Calculated properties

Within r2SCAN, the Mössbauer hyperfine parameters of 119Sn in TiNiSn [Pnma, no. 62] is found to have a Sn Mössbauer shift δ (w.r.t. CaSnO3 or SnO2) of 1.56 mm/s, a quadrupolar splitting for Sn of 0.36 mm/s, an electric field gradient Vzz at Sn of -3.95 ×10²¹ V/m² and an asymmetry parameter of the electric field gradient at Sn of 0.78.

The 119Sn Mössbauer spectrum of Au2ZnSn [Pmmn] was studied in r2SCAN, where its Sn Mössbauer shift δ (w.r.t. CaSnO3 or SnO2) equals 2.37 mm/s, its quadrupolar splitting for Sn equals -0.68 mm/s, its electric field gradient Vzz at Sn equals 8.17 ×10²¹ V/m² and its asymmetry parameter of the electric field gradient at Sn equals 0.15.

The Mössbauer hyperfine parameters of 119Sn in Mn3SnC [Pm-3m, no. 221] was studied in r2SCAN, where its Sn Mössbauer shift δ (w.r.t. CaSnO3 or SnO2) equals 1.74 mm/s, its quadrupolar splitting for Sn equals -0.40 mm/s, its electric field gradient Vzz at Sn equals 4.84 ×10²¹ V/m² and its asymmetry parameter of the electric field gradient at Sn equals 0.00.

Within r2SCAN, the Mössbauer hyperfine parameters of 119Sn in YNi2Sn [Fm-3m, no. 225] is found to have a Sn Mössbauer shift δ (w.r.t. CaSnO3 or SnO2) of 1.42 mm/s and a quadrupolar splitting for Sn of 0.00 mm/s.

Within r2SCAN, the Mössbauer hyperfine parameters of 119Sn in Sr3MnSn2O9 [P-3m1, no. 164] is found to have a Sn Mössbauer shift δ (w.r.t. CaSnO3 or SnO2) of -0.04 mm/s, a quadrupolar splitting for Sn of 0.03 mm/s, an electric field gradient Vzz at Sn of -0.38 ×10²¹ V/m² and an asymmetry parameter of the electric field gradient at Sn of 0.03.

The Mössbauer hyperfine parameters of 119Sn in Ca2Al3Sn [R-3m, no. 166] was studied in r2SCAN, where its Sn Mössbauer shift δ (w.r.t. CaSnO3 or SnO2) equals 1.89 mm/s, its quadrupolar splitting for Sn equals -1.08 mm/s, its electric field gradient Vzz at Sn equals 13.0 ×10²¹ V/m² and its asymmetry parameter of the electric field gradient at Sn equals 0.00.

Within r2SCAN+rVV10, the Mössbauer hyperfine parameters of 119Sn in InSnTe3 [C2/m, no. 12] is found to have a Sn Mössbauer shift δ (w.r.t. CaSnO3 or SnO2) of 2.55 mm/s, a quadrupolar splitting for Sn of -0.46 mm/s, an electric field gradient Vzz at Sn of 5.54 ×10²¹ V/m² and an asymmetry parameter of the electric field gradient at Sn of 0.05.

Within r2SCAN, the 119Sn Mössbauer spectrum of Hf2Ni2Sn [Cmmm] is found to have a Sn Mössbauer shift δ (w.r.t. CaSnO3 or SnO2) of 1.66 mm/s, a quadrupolar splitting for Sn of 1.48 mm/s, an electric field gradient Vzz at Sn of -16.3 ×10²¹ V/m² and an asymmetry parameter of the electric field gradient at Sn of 0.80.